PBEsol predicts that cubic HfNbAl₄ (space group F4̄3m) has an E_form of -0.37 eV per atom.

SCAN gives orthorhombic SrCaIr₄Ge₄ (space group Cmmm) ((001) plane strained biaxially by +0.5%) a mean atomic volume of 18.2 Å³ per atom.

SevenNet-l3i5 (machine-learned potential) predicts that cubic MgZrIrRh (space group F4̄3m) has a mean atomic volume of 16.6 Å³ per atom.

r2SCAN gives rhombohedral CaIn₂SnO₆ (space group R3) a mean atomic volume of 13.0 Å³ per atom.

r2SCAN predicts that orthorhombic IrBiTe (space group Pca2₁) has an E_form of -0.28 eV per atom.

evGW0@r²SCAN predicts that monoclinic Al₃PAsSb (space group Cm) has a calculated band-gap energy of 1.71 eV.

r2SCAN predicts that Hf2ZrPd3Zn6 (space group Imm2) has a mean atomic volume of 15.9 Å³ per atom.

r2SCAN gives trigonal MgZn₂F₆ (space group P3̄1m) (at 8 gigapascals) a minimum optical phonon frequency ω_min at the Γ point (imaginary modes negative) of 60.24 cm-1, an average ε∞ of 2.284 and a mean long-wavelength refractive index of 1.511.